DFT results

formula; space group; case; method; migration barrier for C by vacancies along the easiest path, by a learned potential [eV]
W₅Re₂C₇; Amm2, No. 38; ion: C, by: vacancy, directions: 1; a learned potential (on structures that it relaxed and DFT didn't); 3.12